[r²SCAN+rVV10] initially clean β-Si3N4(10-10) with 4.5 N/nm² replaced by Br (3 Br per N), 1.32 nm² surface cell (remark: a rebuilt layer, which a real surface needn't reach): surface-modification-induced change in vacuum level relative to the electrostatic potential at the slab center = -0.06 eV